monoclinic SrCaRuCuZn₆ in Cm, #8
functional: MS-B86bl
remark: doubtful: it includes the strain energy of another functional's geometry
energy relative to the composition-weighted average of Sr₂RuCuZn₆ and Ca₂RuCuZn₆ in their C2/m forms: 0.875 meV per atom